First-principles data

PBEsol predicts that LaNiZn [P4/nmm] (on the lattice of LaNiAl) has a DOS near EF (about ±0.2 eV) of 1.065 states/eV per atom, a direction-averaged Drude plasma frequency of 4.307 eV, an ωp (basal plane) of 4.046 eV, a ħω_p,c of 4.786 eV, a product of resistivity and electron mean free path, averaged over directions of 9.589 10⁻¹⁶ Ω m² and a resistivity–mean free path product in the basal plane of 10.50 10⁻¹⁶ Ω m².
r²SCAN gives Cd3Be2SeTe4 [I-4m2, no. 119] (remark: without LO-TO splitting) a highest-frequency Γ mode without LO–TO splitting of 455 cm-1.
PBEsol+D3(BJ) predicts that B2NP [Pmn2_1, no. 31] has a mean atomic volume of 8.5 Å³ per atom.
r2SCAN+SOC gives Mg2GaSi [Amm2] (-2.25% uniaxial strain along [100]) a DOS near EF (about ±0.2 eV) of 0.165 states/eV per atom, an average vF of 9.957 10⁵ m/s, an elastic strain energy of 4.011 meV/atom and a uniaxial stress σ (positive in tension) of -3.077 GPa.
PBEsol gives AgCu5Sn2 [Amm2] an a-axis lattice constant of 4.295 angstrom, a b lattice parameter of 5.691 angstrom, a lattice constant c of 9.582 angstrom, a crystal density of 9.403 g/cm3 and a mean nearest-neighbour distance of 2.630 angstrom.
PBEsol predicts that CuNiGe4 [R-3m] has a DOS near EF (about ±0.2 eV) of 0.359 states/eV per atom, a G_Hill of 21.89 GPa, a Hill-averaged Young's modulus of 61.59 GPa, a C11 of 142.7 GPa, a C12 of 87.42 GPa and a C13 of 100.3 GPa.
DSH predicts that Ba3CdO4 [Cmmm, no. 65] has a calculated minimum vertical band gap of 4.164 eV.
PBEsol gives KNaZn2P2 [P-3m1, no. 164] an enthalpy of formation of -0.43 eV atom⁻¹.
PBEsol predicts that BaZnGa2Al [I-4m2, no. 119] (uniaxially strained by +1% along [001]) has a mean atomic volume of 21.5 Å³ per atom.
HSEsol gives Ca3ZnAl3Cd2 [P-62m, no. 189] a calculated E_gap of 0.00 eV.
r²SCAN gives GePb9 [R3m, no. 160] (remark: doubtful) a DOS near EF (about ±0.2 eV) of 0.270 states/eV per atom.
LAK gives ZrTi2PtO [I4/mcm, no. 140] (remark: doubtful: it includes the strain energy of another functional's geometry) an enthalpy of formation of -1.63 eV atom⁻¹.
M11 predicts that GeSiC2 [P-6m2, no. 187] (uniaxial strain ∥ [11-20]: +1%, transverse dimensions constant) has a calculated E_gap of 6.42 eV.
PBEsol gives trihafnium tetranitride [C2/m, no. 12] (remark: without LO-TO splitting) a highest-frequency Γ mode without LO–TO splitting of 764 cm-1.
HSE06 gives PdPt7In4 [P-1, no. 2] a mean atomic volume of 16.6 Å³ per atom.
PET-OMat-S (machine-learned potential) predicts that CuRhPt2Al4 [P4mm] has a mean atomic volume of 14.1 Å³ per atom.